Within rev-vdW-DF2, the reaction Mo(CH2CHCH2)Cp(CO)* → MoCp(CO)* + CH2CHCH2* on Mo(111) (remark: this method puts whole depositions too far uphill) is found to have a reaction energy (each species adsorbed separately) of -0.19 eV.
Within RPBE//r²SCAN+rVV10, the reaction Si(nPr)(OMe)3 → C6H15O3Si* + H* (by C-H scission; Si(nPr)(OMe)3 = trimethoxy(propyl)silane) on bare Ru(0001) (1.01 nm² cell) (remark: not checked against measurements) is found to have a reaction energy (from the separated reactants to the adsorbed products, with the surface annealed) of 0.58 eV.